{"formula": "ZrTiFe₂", "sg": "P4/mmm, #123", "xc": "r2SCAN meta-GGA", "permittivity at 633 nm (ε1)": 2.6, "permittivity at 633 nm (ε2)": 19}
{"formula": "RhBiSb", "sg": "P2₁/c, #14", "xc": "r2SCAN meta-GGA", "permittivity at 633 nm (ε1)": 17, "permittivity at 633 nm (ε2)": 26}
{"formula": "LuNiZn4", "sg": "P-6m2", "xc": "r2SCAN meta-GGA", "permittivity at 633 nm (ε1)": -2.1, "permittivity at 633 nm (ε2)": 17}
{"formula": "Ba₂Pd₆CuSb", "sg": "C2/m, #12", "xc": "r2SCAN meta-GGA", "permittivity at 633 nm (ε1)": 2.1, "permittivity at 633 nm (ε2)": 19}
{"formula": "HfPt2Ag", "sg": "I4/mmm", "xc": "r2SCAN meta-GGA", "permittivity at 633 nm (ε1)": 5.6, "permittivity at 633 nm (ε2)": 25}
{"formula": "La8RhAl2", "sg": "Immm", "xc": "r2SCAN meta-GGA", "permittivity at 633 nm (ε1)": -9.0, "permittivity at 633 nm (ε2)": 24}
{"formula": "Sr2Mg3Au6", "sg": "R-3c", "xc": "r2SCAN meta-GGA", "permittivity at 633 nm (ε1)": -10, "permittivity at 633 nm (ε2)": 16}
{"formula": "Mg3Zr2", "sg": "R-3m", "xc": "r2SCAN meta-GGA", "permittivity at 633 nm (ε1)": -20, "permittivity at 633 nm (ε2)": 22}
{"formula": "Pd₈In₂As", "sg": "Immm, #71", "xc": "r2SCAN meta-GGA", "permittivity at 633 nm (ε1)": -8.1, "permittivity at 633 nm (ε2)": 17}
{"formula": "USnN", "sg": "P4/nmm, #129", "xc": "r2SCAN meta-GGA", "permittivity at 633 nm (ε1)": -2.3, "permittivity at 633 nm (ε2)": 18}
{"formula": "La₆Ge₃TeSe₂", "sg": "C2/m, #12", "xc": "r2SCAN+rVV10", "permittivity at 633 nm (ε1)": 5.3, "permittivity at 633 nm (ε2)": 7.5}
{"formula": "TiVWCr", "sg": "F-43m", "xc": "r2SCAN meta-GGA", "permittivity at 633 nm (ε1)": 6.9, "permittivity at 633 nm (ε2)": 23}
{"formula": "La2Ga6Al", "sg": "P-3m1", "xc": "r2SCAN meta-GGA", "permittivity at 633 nm (ε1)": -2.8, "permittivity at 633 nm (ε2)": 32}
{"formula": "K₄P₃", "sg": "Cmcm, #63", "xc": "r2SCAN+rVV10", "permittivity at 633 nm (ε1)": 2.8, "permittivity at 633 nm (ε2)": 2.2}
{"formula": "WNi₂Rh", "sg": "Pnma, #62", "xc": "r2SCAN meta-GGA", "permittivity at 633 nm (ε1)": 15, "permittivity at 633 nm (ε2)": 38}
{"formula": "ScNi3P2", "sg": "C2/m", "xc": "r2SCAN meta-GGA", "permittivity at 633 nm (ε1)": 3.2, "permittivity at 633 nm (ε2)": 18}